Formula & Space group & System & Method & Result & lab value \\
\hline
A15 AlV$_3$ & - & - & r²SCAN & lattice parameter along the a axis 4.786 Å; density 5.447 g/cm3 & a = 4.85 Å (A15) \\
tetragonal Al$_5$FeHf & P4/mmm & pressurized to 2.5 GPa & r²SCAN & lattice parameter along the a axis 4.053 Å; c-axis lattice parameter 6.613 Å; density 5.645 g/cm3; mean NN distance 2.528 Å; minimum distance from Fe to its nearest neighbors 2.393 Å; longest Fe–neighbour distance in the first coordination sphere 2.393 Å & - \\
trigonal Al$_3$Pt$_2$ & P$\bar{3}$m1 & under uniaxial strain of +1.2% in the [0001] direction & r²SCAN & lattice parameter along the a axis 4.193 Å; c-axis lattice parameter 5.257 Å; density 9.772 g/cm3; mean NN distance 2.529 Å; minimum distance from Al to its nearest neighbors 2.517 Å; longest Al–neighbour distance in the first coordination sphere 3.051 Å & unstrained Al3Pt2 (hexagonal, P-3m1): a = 4.209 Å; unstrained Al3Pt2 (phase not stated): density = 9.862 g/cm³ (phase stable below 1794 K, X-ray) \\
HfZrV2Se8 & P2/m & at 3 GPa & rev-vdW-DF2 & lattice parameter along the a axis 6.111 Å; unit-cell parameter b 3.534 Å; c-axis lattice parameter 11.59 Å; density 6.655 g/cm3; mean NN distance 2.573 Å; minimum distance from Hf to its nearest neighbors 2.631 Å & - \\